DFT results

formula & symmetry & system & method & remark & result \\
\hline
the reaction cyclo[C(CCH)CHCH(O)CHCHCH]* → cyclo[C(CC)CHCH(O)CHCHCH]* + H* on Mo(111) & - & - & rev-vdW-DF2 & not checked against measurements & ΔrE for separately adsorbed species -0.55 eV \\
low-density a-InGaZnO₄ model with ρ = 5.24 g·cm⁻³ & - & In atom (with a share of the trapped electrons; neighbours O at 2.11, 2.15 and 2.18 Å; nearest metal Zn at 2.60 Å; 2.73 Å from the defect) at interstitial H (charge -1; as a hydroxyl; nearest metals Ga at 2.5 Å, Zn at 2.5 Å, In at 2.7 Å, Zn at 3.0 Å and In at 3.1 Å) & r2SCAN meta-GGA & not checked against measurements; a learned potential made the glass; it may ionize in a larger cell; metals trap two of the electrons, and in HSE06 such forms are almost never as stable as charge +1; includes a lasting rearrangement of the glass; without the cell's charged background, about 0.2 eV higher per unit of positive charge; with the core hole its sign may differ & initial-state In 1s core-level binding energy shift relative to the In average in the defect-free film -0.07 eV; In 1s BE shift (initial state only, same atom, defective minus pristine) 0.04 eV \\
(101) surface of α-cristobalite SiO₂ bearing 2.4 trimethylsiloxy and 2.4 OH groups per square nanometer & - & O atom (in C2H4O2; bonded to C, and to Si of the surface; accepting an H bond from O) of reacted acetic acid (turned into C3H7O2 (with CH3 from the slab, on Si)), coverage 0.61 per nm² & r²SCAN ΔSCF on r²SCAN+rVV10 geometries & its lab check passed, but had no case like this; one of several forms of this termination; other products may be lower & O 1s XPS binding energy referred to the vacuum level of the surface before adsorption and calibrated to a single measured peak 536.88 eV; XPS chemical shift of O 1s from the substrate component -0.39 eV; O 1s core-level shift excluding final-state screening, relative to the same line of the substrate -0.09 eV; O 1s final-state shift vs. the substrate line -0.30 eV \\
an N dangling bond (backed by two Si) with added H near the interface of nitrided SiO2 on Si0.75Ge0.25(110) strained to Si & - & 0.2 Å into the Si0.75Ge0.25 from interface 2 & HSE06 hybrid DFT & one site in one model & total spin moment in charge state 0 0.00 Bohr magnetons \\
CH₃C(CH₂)(CH₃)NH₂* + O* → CH₃C(CH)(CH₃)NH₂* + OH* on Ru(0001) & - & - & harmonic transition-state theory on rev-vdW-DF2 & this method missed its lab check on barriers & log₁₀(k1/s⁻¹), forward step, per site with θ = 1 for each adsorbed reactant, T = 200 °C -0.1; log₁₀(k1/s⁻¹), forward step, per site with θ = 1 for each adsorbed reactant, T = 300 °C 2.3; log₁₀(k1/s⁻¹), forward step, per site with θ = 1 for each adsorbed reactant, T = 400 °C 3.9; log10 of the reverse rate coefficient in s⁻¹ per surface site at 300 °C, for unit coverages of the reacting species 4.8 \\
gas-phase dissociative ionization e⁻ + AlCl(OSiMe3) → AlCl + OSiMe3⁺ (rearranged) + 2 e⁻ & - & - & B2GP-PLYP-D3(BJ)//ωB97X-D3(BJ) & not checked against measurements & thermochemical threshold at 0 K 9.70 eV \\
anatase cell of 8 TiO₂ units with 2 Ga and 2 Sb occupying Ti positions & - & lowest arrangement found, stress-free, space group P2, the ideal anatase cell's axes a ≤ b & PBEsol on r²SCAN+rVV10 geometries & not checked against measurements & mean Z*aa(Ga) 3.90 e; average Born effective charge of Ga along the b axis 3.90 e; average Born effective charge of Ga along the c axis 3.56 e; mean Z*aa(O) -2.53 e; average Born effective charge of O along the b axis -2.53 e; average Born effective charge of O along the c axis -2.36 e \\
purple plague & No. 225 & off-center substitutional O at the Au site & PBEsol + defect scattering theory & not checked against measurements; spin-orbit coupling would change it & dilute-limit defect resistivity per at.% 14.8 μΩ cm per at.% \\
monoclinic HfO2 & P21/c & N on O's site next to a vacancy of O, charge +1, on the O site with 3 Hf at 2.04 to 2.14 Å and the O site with 4 Hf at 2.14 to 2.25 Å, atom: N with 4 Hf at 2.07 to 2.29 Å and 1 O at 2.64 Å, part of the defect & PBEsol ΔSCF on r²SCAN geometries & such values missed their lab check & ΔEB(N 1s) relative to N_O (q = -1) 0.89 eV \\
PH3 adsorbed on bare NiAl(110) & - & coverage 1.08 per nm², intact & vdW-DF2 & the same calculation in r2SCAN+rVV10 missed its lab check & adsorption energy (negative if bound) -0.44 eV \\
amorphous In-Ga-O with In:Ga = 1:1 & - & O atom (neighbours Ga at 1.82 Å (which has 4 O), In at 2.03 Å (6 O), In at 2.16 Å (6 O)), defect-free, quenched sample 4, 1 eV broadening, energy scale calibrated to ZnO's measured peak & r²SCAN with a full core hole & not checked against measurements; a learned potential made the glass & O K-edge absorption intensity at the top of peak 1 of 4 (as a cross section) 0.93 Mb; maximum cross-section σ_max of O K-edge absorption peak 2 of 4 0.82 Mb; O K-edge XANES peak cross-section (peak 3 of 4) 0.67 Mb; photoabsorption cross-section σ at O K-edge peak 4 of 4 0.32 Mb \\
Si(100)-(2×1), with one Cl on each dimer atom & - & surface Si atom (bonded to 3 Si, and to N of the adsorbate; 1.7 Å below the adsorbate-free surface's top heavy atom) beside reacted Zr(NMe2)4 (split into C6H18ClN3Zr (with Cl from the slab, with no bond to the surface) and C2H6N (on Si)), coverage 0.85 per nm² & PBEsol ΔSCF on r²SCAN+rVV10 geometries & its lab check passed, but had no case like this; other products may be lower & Si 2p3/2 XPS binding energy referred to the vacuum level of the surface before adsorption and calibrated to a single measured peak 105.66 eV; XPS chemical shift of Si 2p3/2 from the substrate component 0.65 eV \\
In-Ga-Zn oxide (amorphous, 3:1:1 metal atomic ratio) & - & O atom (bonded to 3 In and 1 Ga; to 2 In and 2 Zn without the defect; 3.56 Å from the defect) at interstitial H (charge -1; as a hydroxyl; nearest metals In at 2.5 Å, In at 2.6 Å, In at 2.7 Å, Zn at 2.8 Å and In at 2.8 Å) & HSE06 on r²SCAN geometries & such values missed their lab check; a learned potential made the glass; metals trap two of the electrons, and in HSE06 such forms are almost never as stable as charge +1; includes a lasting rearrangement of the glass & ¹⁷O quadrupole coupling constant (C_Q) -2.13 MHz \\
a shorted capacitor of polar (Pca21) Hf0.5Zr0.5O2 (001) between Ti-ended TiN(111) electrodes & - & 8 cation planes thick, ordered alloy, rock-salt TiN strained to fit the film, abrupt single-domain model, polarization counted from cubic fluorite, with Ti in place of all the outermost cations at its top interface, polarized toward the top interface & TASK on r²SCAN+rVV10 geometries & not checked against measurements; sensitive to spin; the film became distorted at an interface; the reference film became distorted at an interface & Δ(E_CBM − EF) at the top interface relative to the stoichiometric termination 0.05 eV \\
gas-phase dissociation MeCpH → MeCp + H & - & parent molecule: 1-methylcyclopentadiene & PBE0-D3(BJ)//ωB97X-D3(BJ) & not checked against measurements & energy required to break the bond at T = 0 K 3.26 eV \\
Cl substituting for Al at the Σ7 (321)[-111] symmetric tilt grain boundary in CsCl-type RuAl & - & one solute atom per 1.00 nm² & r2SCAN meta-GGA & not checked against measurements & min E_seg vs. substitutional solute in bulk RuAl (E_seg < 0: segregation favored) -1.09 eV \\
niobium phosphide & No. 109 & suspended 0.93 nm diameter [110]-oriented nanowire, 20 atoms per repeat, as Nb10P10 & PBEsol on rescaled r²SCAN geometries & partly reconstructed from the ideal cut; functionals differ widely on its moments & density of states at the Fermi level 0.791 states/(eV atom) \\
polar o-phase of ZrO₂ (Pca2₁) & - & (111) film at -3% biaxial strain, uniform polarization reversal through the tetragonal structure & r²SCAN+rVV10 & this method missed its lab check; the path passes a structure below both polar states; the tetragonal structure is distorted; real films switch at far lower fields & intrinsic switching field from the maximum slope of the energy path, forward 10.1 MV/cm; ideal coercive field from the steepest point of the switching energy profile, backward 10.1 MV/cm \\
the reaction CH3C(CH3)N* → CH3C(CH2)N* + H* on Al-terminated θ-CuAl2(001) & - & - & harmonic transition-state theory on RPBE//rev-vdW-DF2 & - & log10 of the forward rate constant in s⁻¹ at 200 °C 5.1; log10 of the forward rate constant in s⁻¹ at 300 °C 6.5; log10 of the forward rate constant in s⁻¹ at 400 °C 7.6; log10 of the reverse rate coefficient in s⁻¹ per surface site at 300 °C, for unit coverages of the reacting species 6.9 \\
alpha-quartz germanium dioxide & - & Ru dopant on a Ge site (Ru_Ge), with the pure elements as reservoirs & HSE06 hybrid DFT & a hybrid suits this metal reservoir poorly; not checked against measurements & defect formation energy at the valence band maximum (q = -2) 14.86 eV \\
single P-for-Cu substitution in the uppermost atomic plane of Cu(110) & - & - & rev-vdW-DF2 & this method missed its lab check on pure metals & substitution energy of P for Cu (P referenced to gas-phase PH₃ minus 3/2 H₂, Cu to solid Cu) -1.19 eV; seg. energy (ref. like site at depth 3.7 Å, negative favors this site) -1.07 eV \\
amorphous WO₃ with an OH density of 4.1 nm⁻², as a model of native W oxide & - & reaction butanal → butanal* (bound by its C and its O), 1.46 nm² cell & optB88-vdW//r²SCAN+rVV10 & r2SCAN+rVV10 missed its lab check on barriers; a higher saddle may lie on the way; an unconfirmed saddle; one patch of a glass that a learned potential made & transition-state energy relative to the adsorbed state 1.04 eV; transition-state energy referenced to the reactants at infinite separation -0.14 eV \\
In-Ga-Zn oxide (amorphous, 3:2:1 metal atomic ratio) & - & O atom (of a hydroxyl; neighbours Zn at 2.06 Å (which has 5 O), Ga at 2.11 Å (5 O), In at 2.49 Å (6 O); H at 0.970 Å; 0.97 Å from the defect) at interstitial H (charge -1; as a hydroxyl; nearest metals Zn at 2.5 Å, Ga at 2.5 Å, In at 2.7 Å, In at 2.8 Å and Ga at 3.0 Å) & LAK ΔSCF on r²SCAN geometries & a learned potential made the glass; metals trap two of the electrons, and in HSE06 such forms are almost never as stable as charge +1; without the cell's charged background, about 0.2 eV higher per unit of positive charge & oxygen 1s core-level binding energy minus its mean value in the film without defects 0.79 eV \\
Mg-doped wurtzite ZnO with Mg on 16.7% of cation sites & - & (0001) film at -3% biaxial strain, one quasi-random Zn40Mg8O48 cell, lowest unconstrained path found for polarization reversal in 48 formula units & r2SCAN meta-GGA & not checked against measurements & switching barrier Eb 67.8 meV per formula unit \\
amorphous In-Ga-O with In:Ga = 2:1 & - & O atom (bonded to 1 In and 2 Ga; 3.02 Å from the defect) at an O vacancy (charge 0; the missing O was bonded to 2 In and 1 Ga; nearest metals In at 1.7 Å, In at 1.7 Å, Ga at 2.6 Å, Ga at 3.1 Å and Ga at 3.3 Å) & r2SCAN meta-GGA & such values missed their lab check; a learned potential made the glass; it may ionize in a larger cell & ¹⁷O quadrupole coupling constant (C_Q) 5.21 MHz; electric field gradient asymmetry parameter 0.24 \\
an isolated pair of neutral Ne and S atoms & - & lowest electronic state found, relative to the separate atoms & scalar-relativistic Hartree-Fock & not checked against measurements & interatomic potential energy U(r) at r = 0.35 Å 1058.5 eV; interatomic potential energy U(r) at r = 0.4 Å 770.4 eV; interatomic potential energy U(r) at r = 0.45 Å 583.8 eV; interatomic potential energy U(r) at r = 0.5 Å 456.5 eV; interatomic potential energy U(r) at r = 0.6 Å 266.3 eV; interatomic potential energy U(r) at r = 0.7 Å 151.2 eV \\
the gas-phase dissociative electron attachment e⁻ + iBu → CH3CH(CH)CH3 + H⁻ & - & parent molecule: isobutyl radical & ωB97M-V//ωB97X-D3(BJ) & not checked against measurements & thermochemical threshold at 0 K 3.84 eV \\
hafnon (hafnium silicate) & - & pair made of a N dopant on an O site and the H interstitial (N_O–Hᵢ), charge 0 & r2SCAN meta-GGA & - & Bader partial charge q on one silicon atom lying 1.9 Å from the defect center 3.16 e; Bader partial charge q on one hafnium atom lying 2.2 Å from the defect center 2.70 e; Bader partial charge q on one hafnium atom lying 2.4 Å from the defect center 2.71 e; Bader partial charge q on one oxygen atom lying 2.5 Å from the defect center -1.48 e; average Bader charge of 5 O atoms 2.6 Å from the defect center -1.49 e; Bader partial charge q on one oxygen atom lying 2.7 Å from the defect center -1.48 e \\
rupture of the Si–O bond of the HSQ model compound SiH(OH)₂–OSiH₃ by the combined action of HF and H₃O⁺ in aqueous media & - & 3 further explicit waters, etchant at 1 mol/L, its parts already together, associative path & r²SCAN-D4/SMD//B3LYP-D4 & this method missed its lab check; in ωB97M-V/SMD it lies below a neighboring minimum, so is no barrier from that side & G(TS3, Si-O breaking) − ΣG(isolated reactants) at 25 °C 36.1 kJ mol⁻¹ \\
β-Si₃N₄(0001) with surface group densities of 6.0 nm⁻² for OH and 6.0 nm⁻² for NH & - & etch step (*N)2(*NH)Si(OH) + HF(g) → (*N)2(*NH)SiF + H2O(g) (HF replacing OH, with a neighbouring group of the surface as the proton's relay), 1.50 nm² cell & r²SCAN+rVV10 & the surface is metastable, as it has a lower form & ZPE correction to E_ads (before reaction) 0.08 eV; zero-point vibrational energy (ZPVE) correction to the reaction energy, with reactants and products at infinite separation -0.01 eV \\
the gas-phase reaction Ru(chd)(CO)2 + Si(OH)2(OSiH3)2 → RuH(OSi(OH)(OSiH3)2)(chd)(CO)2 & - & second reactant: a molecular model of a geminal silanol; surface modeled: silica; chd: 1,3-cyclohexadiene & ωB97X-V & the new group bends back onto the metal, which a surface may not allow & Hirshfeld (stockholder) charge of ruthenium in the product 0.33 e \\
Ru atom occupying an W site in amorphous W₅₀Si₂₀N₃₀ & - & mean over sites & r2SCAN meta-GGA & not checked against measurements; a learned potential made the glass & substitutional formation energy referenced to bulk Ru and bulk W 0.28 eV \\